Simulation summary

We ran PBEsol ΔSCF on r2SCAN+rVV10 geometries on a C atom (in C3H6O2; bonded to 2 H and 2 C) of reacted EtCOOH (inserted into a surface Si-Si bond) on Si(100)-(2×1), with one OH and one H on each dimer, and every OH on the same side of the row (coverage 0.85 per nm²) (remark: not checked against measurements; other products may be lower) and found that its core-level C 1s binding-energy shift (relative to C bonded to 2 H and 2 C in gaseous EtCOOH) is -1.94 eV. When a Ga atom (bonded to 3 N at 1.94 to 2.09 Å and 1 Ga at 2.67 Å; 1.8 Å from the defect's centre; 0.7 Å into the GaN from the interface at the Ga face (0001) of GaN) at an N vacancy (charge -1; 1.4 Å into the GaN from the interface at the Ga face (0001) of GaN) in a stack of polar-oriented GaN with Si<sub>3</sub>N<sub>4</sub> overlayers is calculated with r2SCAN ΔSCF on HSE06 geometries (remark: atoms' shifts narrowly missed their lab check; one small model of the interface), the E<sub>B</sub>(Ga 2p, with defect) − E<sub>B</sub>(Ga 2p, same atom without defect) is -0.75 eV. When m-ZrO<sub>2</sub> (space group P21/c) with substitutional V at 12.5% of cation sites and N at 6.25% of anion sites (zero stress, one Zr<sub>28</sub>V<sub>4</sub>O<sub>60</sub>N<sub>4</sub> special quasirandom structure (SQS)) is calculated with HSE (remark: not checked against measurements), the calculated energy gap (counting any defect levels) is 3.8 eV. We ran RPBE on cadmium incorporated on the titanium sublattice (Cd<sub>Ti</sub>) in TiN (remark: not checked against measurements) and found that its relaxation volume is 7.6 Å³, its formation energy sensitivity to equibiaxial tensile strain in the (001) plane, ∂E<sub>form</sub>/∂ε is -192 meV/% and its strain derivative of the defect formation energy under uniaxial tension along [100] is -78 meV/%. When gaseous Mo(EtCp)(NO)⁺ (doublet, cation of: (ethylcyclopentadienyl)(nitrosyl)molybdenum) is calculated with ωB97X-D3(BJ), the minimum Mo–C distance between central atom and ligand is 2.213 Å, the longest center-to-ligand Mo–C distance is 2.322 Å, the distance between Mo and N is 1.802 Å and the EtCp-Mo-N angle is 122 degrees. We ran r²SCAN on the hydrogen-fluorine pair (H<sub>i</sub>–F<sub>i</sub>) in monoclinic HfO<sub>2</sub> (charge +1, C1 symmetry, atom: the defect's F, with 6 O and 3 Hf as neighbours) and found that its single-atom spring constant k<sub>max</sub> along the stiffest direction with all other atoms clamped is 10.7 eV/Å², its self-force constant along the middle principal axis with the rest of the lattice frozen is 9.94 eV/Å² and its on-site force constant along the softest direction (all other atoms fixed) is 3.85 eV/Å². We ran r2SCAN + Boltzmann transport on Al-terminated L12 Al3Sc(100) with one adsorbed Cl atom per cell (in-plane cell area 134 Å²) (remark: this method missed its lab check on pure metals) and found that its surface diffuseness 1 − p (0 = fully specular) is 0.148, its surface-scattering contribution to the resistivity–thickness product per surface, thick-film limit is 3.98 μΩ cm nm, its σ<sub>diff</sub> per defect is 17.3 Å² and its excess ρ·t over the clean surface for a normalized defect density of 1 nm⁻² is 4.65 μΩ cm nm. We ran PBE0-D3(BJ) on the gas-phase reaction Ta(OMe)5 + H2O → Ta(OH)(OMe)4 + MeOH and found that its absolute value of the TS imaginary frequency is 827 cm⁻¹, its r‡(O···H), breaking is 1.193 Å, its r‡(Ta···O), breaking is 2.169 Å, its TS O-H bond distance (bond being made) is 1.220 Å and its TS Ta-O bond distance (bond being made) is 2.203 Å. When BCl<sub>3</sub>(ads) → BCl<sub>2</sub>(ads) + Cl(ads) on the Ir(111) surface is calculated with rev-vdW-DF2 (remark: this method missed its lab check), the reaction barrier measured from the adsorbed reactant is 0.10 eV and the transition-state energy relative to the gas-phase reactant is -1.15 eV. We ran detailed balance with unit sticking on r2SCAN+rVV10//rev-vdW-DF2 on adsorbed AlClI<sub>2</sub> on Al/Co-terminated CoAl(110) (remark: the same calculation in rev-vdW-DF2 missed its lab check on binding energies; an adsorbate has partly split; some starts fell apart, so it may be short-lived; the slab's lower magnetic state isn't used) and found that its lg(k<sub>des</sub>/s⁻¹) at T = 200 °C is -22.9, its lg(k<sub>des</sub>/s⁻¹) at T = 300 °C is -15.9 and its lg(k<sub>des</sub>/s⁻¹) at T = 400 °C is -11.0. We ran r²SCAN on the hydrogen-hydrogen pair (H<sub>i</sub>–H<sub>i</sub>) in GaAs (charge 0, Cs but nearly D2d symmetry, local vibrational mode: the 3rd highest of 4, mainly a rattling of the whole H2 molecule) and found that its proportion of the vibrational mode's kinetic energy carried by the other atom of the defect's H pair is 0.54, its fraction of the mode's kinetic energy on one of the two H atoms of the defect is 0.45 and its tilt of the oscillation direction away from ⟨100⟩ for the other H atom of the defect complex is 21 °. We ran r²SCAN on an In atom (bonded to 6 O at 2.04 to 2.26 Å) in amorphous multicomponent oxide with In, Ga and Zn cations in a mole ratio of 1:1:2 (defect-free quenched configuration #1) (remark: such values missed their lab check, which had only other elements; a learned potential made the glass) and found that its QCC C_Q for In-115 is -158 MHz and its quadrupolar asymmetry is 0.40. When the electron-attachment-induced cleavage of vapor-phase OsO<sub>4</sub> into neutral OsO<sub>3</sub> and the atomic oxygen anion is calculated with B2GP-PLYP-D3(BJ)//ωB97X-D3(BJ) (remark: not checked against measurements), the thermodynamic energy threshold E<sub>thr</sub> at 0 K is 3.43 eV. When an isolated system of one neutral rhodium atom and one neutral thallium atom (lowest-lying state found, measured from the free-atom dissociation limit) is calculated with scalar-relativistic LDA (remark: not checked against measurements), the potential energy of interaction with the atoms 0.9 Å apart is 463.4 eV and the potential energy of interaction with the atoms 1 Å apart is 292.4 eV. When C on N's site next to Si on N's site in β-Si3N4 (P63/m) (charge 0, on the N site with 3 Si at 1.73 Å, atom: C with 4 Si at 1.86 to 1.93 Å, part of the defect) is calculated with HSE06 ΔSCF on r2SCAN geometries (remark: such values missed their lab check), the C 1s BE shift referenced to the carbon-on-silicon defect with charge 0 is -6.74 eV. We ran r2SCAN ΔSCF on HSE06 geometries on a Hf atom (bonded to 5 O at 1.91 to 2.38 Å; 1.3 Å into the amorphous HfO2 from the interface) in a stack of a-HfO<sub>2</sub> on a-SiO<sub>2</sub> (model 2) (remark: atoms' shifts narrowly missed their lab check; one small model of the interface; the frozen core made Hf's shifts 21% too large in test molecules) and found that its core-level shift (CLS) of Hf 4f from its mean binding energy at interior sites of the amorphous HfO<sub>2</sub> is 0.17 eV.